First-principles data

non-crystalline InGaZnO4 formed by cooling at 3 kelvin per picosecond, O atom (neighbours Ga at 1.90 Å (which has 4 O), Ga at 1.92 Å (4 O), Zn at 1.98 Å (4 O), In at 2.39 Å (6 O)), melt-quench model no. 8, without defects by LAK ΔSCF on r2SCAN geometries (remark: not checked against measurements; a learned potential made the glass) → core-electron binding energy shift ΔCEBE of O 1s from the O mean in the defect-free film 0.89 eV
alpha-quartz silica, complex formed by a Ge-for-Si substitution and a Mg-for-Si substitution, charge -2, atom: O with 1 Ge at 1.68 Å and 1 Mg at 1.92 Å, 1.7 Å from the defect by PBEsol ΔSCF on r2SCAN geometries (remark: such values missed their lab check) → O 1s binding energy shift with respect to the pristine bulk -3.99 eV